| Compound | Space group | System | Theory | Remark | O 1s XPS chemical shift vs. the equivalent site in the defect-free crystal [eV] | O 1s core-level binding energy shift relative to the average over O sites in the perfect crystal [eV] |
|---|---|---|---|---|---|---|
| β-Ga2O3 | C2/m | H-Be pair (H(i)–Be(Ga)), charge 0, on the Ga site with 4 O at 1.84 to 1.87 Å, atom: O with 1 Be at 1.69 Å and 3 Ga at 2.04 to 2.08 Å, 1.7 Å from the defect | HSE06 ΔSCF on r2SCAN geometries | such values missed their lab check | -0.52 | -0.42 |